SevenNet-0 (machine-learned potential) gives Ba5Ca (P-62m) a mean atomic volume of 60.6 Å³/atom.
r²SCAN+rVV10 predicts that the (001) surface plane of NaAg2Cl3 (I4/mmm) (t_film = 16.4 Å) has an E_surf of 0.36 J/m2.
DFT-r2SCAN predicts that CsFeS2O8 (P-3) (remark: not the ground state) has a calculated maximum bandgap in the neighbourhood of the Fermi energy of 2.034 eV and a calculated electronic gap between occupied and empty levels of 2.034 eV.
DFT-r2SCAN predicts that the (110) surface of CaY2Au3 (P4/mmm) (10.1 Å film) has a DOS within ~0.2 eV of E_F of 0.667 states/eV per atom.
DFT-HSE06 gives a Br dopant on a Te site (Br_Te) (next to 3 Ba, 2 Ca and 1 Sr) in ordered Ba0.5Sr0.25Ca0.25Te (P2/m) (on 1 of 16 sublattice sites) (remark: doubtful: it includes the strain energy of another functional's geometry) a substitution energy E_sub of 0.35 eV.
DFT-HSE06 predicts that the (110) surface plane of CoAgCu4 (P4mm) (t_film = 7.3 Å) has a WF of 4.15 eV.
r²SCAN+SOC predicts that the (10-10) surface plane of Y3AuAl3Ge2 (P-62m) (t_film = 6.0 Å) (remark: doubtful: it includes the strain energy of another functional's geometry) has an E_surf of 1.07 J/m2.
DFT-r2SCAN gives Ti2Ni3Cu3 (R32) a DOS within ~0.2 eV of E_F of 0.473 states/eV per atom.